Compound	Symmetry	Method	Remark	Enthalpy of formation [eV atom⁻¹]
Li3SbO4	#139	LAK	doubtful: it includes the strain energy of another functional's geometry	-2.05